Simulation summary

vdW-DF2 predicts that Nb substituting for Zn in ZnTe (space group P6422) (1 in 12) (remark: doubtful: the moment doesn't fit the electron count, so bands are partly filled on this k-mesh) has a net magnetic moment of the simulation cell (spin only) of 2.89 μB and a max. atomic spin moment ms of 1.776 μB.
r²SCAN+D3(BJ)-ATM gives a two-dimensional (2D) nanosheet of InGa₂TeSe₂ (space group Cm) (layer count 2) a cleavage energy of 0.24 J m-2.
AM05 gives a neutral C interstitial in CdHgC4N4S4 (space group P1) (28-atom cell, from the pure elements) (remark: doubtful: it includes the strain energy of another functional's geometry) an E_form of 2.60 eV.
WC predicts that a neutral Li interstitial in Ca6PtO8 (space group Fm-3m) (30-atom cell) has a net magnetic moment of the simulation cell (spin only) of 1 μB and a max. atomic spin moment ms of 0.365 μB.